Computed values

PdSnS3 [C2/m] / r2SCAN+rVV10 / avg. Bader vol. (Pd) 19.3 Å³ / avg. Bader vol. (Sn) 17.8 Å³ / avg. Bader vol. (S) 26.5 Å³
triclinic Cl1 F3 Ni1 [P1] / r2SCAN+U+rVV10 / m_e* at 15° from b 9.7 m_e / electron mass 5° off the [10−1] direction 18 m_e
monoclinic As1 Bi1 N1 [C2/m] / r2SCAN+SOC / valence-band spin splitting Δ_v 0.00 meV / spin-splitting parameter α of the valence band 0.00 eV Å / energy separation of the spin-split conduction bands 0.00 meV / conduction-band spin-splitting coefficient α 0.00 eV Å
rhombohedral Cl18 Nb6 Sc1 Tl2 [R-3] / r2SCAN / occupied Nb 4d band centre relative to the VBM -3.59 eV / Cl 3p orbital occupancy per atom 5.4 / occupied Cl 3p band centre relative to the VBM -5.25 eV
hexagonal Al1 La2 Ru1 [P6₃cm] / r2SCAN / principal EFG component V_zz at the Ru site 22.2 ×10²¹ V/m² / Ru quadrupolar asymmetry parameter η_Q 0.12 / Ru quadrupolar coupling constant C_Q (absolute value) 247 MHz / position of the highest-frequency peak in the ruthenium NQR spectrum 73.8 MHz
Rb4Hg2O [C2/m] / HSE06 / theoretical band gap with SOC 0.00 eV
triclinic C₁₂H₁₉Ga [P-1] / r2SCAN+rVV10 / elastic stiffness constant C45 -0.5 GPa / elastic stiffness constant C46 0.4 GPa / elastic stiffness constant C56 -1.3 GPa
monoclinic C₂H₆Te₂ [C2/c] / HSE06 / theoretical smallest direct band-gap energy E_g,dir 2.11 eV / theoretical band gap with SOC 2.10 eV / theoretical direct gap E_g,dir with spin-orbit coupling included 2.10 eV
cubic ordered Mg₀.₅Cd₀.₅Ag [Fm-3m] / r2SCAN / mean atoms-in-molecules (AIM) charge on Mg 1.57 e / mean atoms-in-molecules (AIM) charge on Ag -0.79 e / mean atoms-in-molecules (AIM) charge on Cd 0.01 e
tetragonal Ga3 La2 Pd1 Zn4 [P-4m2] / r2SCAN / spectral reflectance R(λ) at 450 nm 52 % / spectral reflectance R(λ) at 550 nm 59 % / spectral reflectance R(λ) at 633 nm 59 % / spectral reflectance R(λ) at 650 nm 60 %
Mg4MnTa3N8 [R-3m] / r2SCAN / magnetic moment at the Mn site 3.84 Bohr magnetons
monoclinic Au4 Sr1 [C2/m] / r2SCAN / 400–700 nm absorption cross section per volume of a sphere in water in the small-particle limit 27 μm²/μm³ / 700–1350 nm absorption cross section per volume of a sphere in water in the small-particle limit 7.3 μm²/μm³